Calculated properties

La2OSe2(110) slab (Cmc21, #36), 4.0 Å film | HISS | calculated energy gap 2.81 eV
GaIn4As2Sb3 (Cm, #8) | PBEsol | calculated energy gap 0.00 eV